1. Sc2MgIr4In (P4/mmm, No. 123): r²SCAN dimensionless electron–phonon coupling (EPC) strength λ 0.14, proportion of the total e-ph coupling strength λ carried by the three lowest-lying branches 25 %, superconducting T_c 0.00 K, T_c^aniso 0.00 K, electronic specific heat coefficient γ including electron-phonon enhancement 6.8 mJ/(K² mol of formula units), Fermi-level density of states g(E_F) summed over spin 0.32 per eV per atom
2. PdCr2O6 (Pnnm, No. 58): r²SCAN+U F_vib(50 K) 78 meV per atom, F_vib(100 K) 78 meV per atom, F_vib(200 K) 72 meV per atom, F_vib(298 K) 61 meV per atom, F_vib(600 K) -7 meV per atom, F_vib(1000 K) -152 meV per atom